r²SCAN predicts that Ta₅Mo₄Fe(110) surface (P4/mmm, No. 123) has an E_surf of 2.83 J m⁻².
r²SCAN+rVV10 gives the (150) surface of Mg2Cd3Se5 (Cmc21) an E_surf of 0.49 J m⁻².
r²SCAN predicts that rhombohedral lead metaniobate(134̄1) surface (R3m, No. 160) (remark: perhaps lowered by a distortion) has an E_surf of 0.85 J m⁻².
r²SCAN+rVV10 gives TbGeBi(131) surface (Cmcm, No. 63) (remark: perhaps lowered by a distortion) an E_surf of 0.82 J m⁻².
r²SCAN+rVV10 predicts that the (101) surface of Ge5SeS4 (C2/m) has an E_surf of 0.31 J m⁻².
r²SCAN+rVV10 gives UTaC₂(100) surface (I4₁/amd, No. 141) an E_surf of 2.02 J m⁻².
r²SCAN+rVV10 predicts that the (211) surface of chalcopyrite BeSnAs2 (I-42d) has an E_surf of 1.02 J m⁻².
r²SCAN predicts that Ta₃Co₃C(111) surface (Fd3̄m, No. 227) has an E_surf of 2.55 J m⁻².
r²SCAN gives CaHf₂N₃(0001) surface (P3̄m1, No. 164) an E_surf of 1.71 J m⁻².
r²SCAN predicts that LiSr₂Ga₇(131) surface (C222, No. 21) has an E_surf of 0.82 J m⁻².
r²SCAN+U predicts that Na₄Ni₅O₁₀(103̄) surface (P1̄, No. 2) has an E_surf of 0.73 J m⁻².
r²SCAN gives PbSn₃O₅(101) surface (P2₁, No. 4) an E_surf of 0.03 J m⁻².
r²SCAN gives MgPtIn(210) surface (Pnma, No. 62) an E_surf of 0.92 J m⁻².
r²SCAN predicts that the (103) surface of Sr3AlGe2 (Pnma) has an E_surf of 0.66 J m⁻².
r²SCAN predicts that the (321) surface of Zr4Sb3 (I-43d) has an E_surf of 1.32 J m⁻².
r²SCAN+D4 gives the (201) surface of Sb3Se4 (C2/m) an E_surf of 0.08 J m⁻².
r²SCAN predicts that the (041) surface of Sm3Pd2Ge3 (Cmcm) (remark: perhaps lowered by a distortion) has an E_surf of 1.10 J m⁻².
r²SCAN+rVV10 predicts that BaSc₂Te₄(100) surface (Pnma, No. 62) has an E_surf of 0.56 J m⁻².
r²SCAN predicts that Ca₄Hg₃Sb(100) surface (I4/mmm, No. 139) has an E_surf of 0.66 J m⁻².
r²SCAN+rVV10 gives Tl₉SbTe₆(310) surface (I4, No. 79) (remark: perhaps lowered by a distortion) an E_surf of 0.35 J m⁻².
r²SCAN gives In₈SnSi₇O₂₈(100) surface (Cm, No. 8) (remark: may be polar) an E_surf of 1.24 J m⁻².
r²SCAN predicts that the (110) surface of In2SnO5 (Cmcm) has an E_surf of 0.85 J m⁻².
r²SCAN gives KGdS₂(101̄7) surface (R3̄m, No. 166) an E_surf of 0.50 J m⁻².
r²SCAN+rVV10 gives the (103) surface of CuMg2AlSe4 (I-42m) an E_surf of 0.68 J m⁻².